{"formula": "Al (aluminum)", "sg": "Fm-3m", "case": "pair of substitutional manganese (replacing aluminum) and interstitial nitrogen atoms, supercell, N_sites = 108", "xc": "PBEsol on rescaled r2SCAN geometries", "remark": "not checked against measurements; may not be converged with the k-mesh; only an order of magnitude, with no vibrational entropy", "log₁₀ K_pair at 100 °C (dilute-limit equilibrium ratio of pair concentration to the product of isolated-solute concentrations, all per host atom)": 2.0}
{"formula": "Ru (ruthenium)", "sg": "P6_3/mmc", "case": "defect pair formed by two off-centre F-on-Ru substitutionals, supercell, N_sites = 96", "xc": "PBEsol on rescaled r2SCAN geometries", "remark": "not checked against measurements; may include binding to the vacancy beside F; the two sharing one site, which wasn't tried, may be lower; only an order of magnitude, with no vibrational entropy", "log₁₀ K_pair at 100 °C (dilute-limit equilibrium ratio of pair concentration to the product of isolated-solute concentrations, all per host atom)": 20.4, "log₁₀ K_pair at 400 °C (dilute-limit equilibrium ratio of pair concentration to the product of isolated-solute concentrations, all per host atom)": 11.3}
{"formula": "Cu", "sg": "Fm-3m", "case": "Rh-H pair (Rh on Cu's site and interstitial H), 108-site supercell", "xc": "r2SCAN", "remark": "not checked against measurements; only an order of magnitude, with no vibrational entropy", "log₁₀ K_pair at 100 °C (dilute-limit equilibrium ratio of pair concentration to the product of isolated-solute concentrations, all per host atom)": 3.7, "log₁₀ K_pair at 400 °C (dilute-limit equilibrium ratio of pair concentration to the product of isolated-solute concentrations, all per host atom)": 2.5}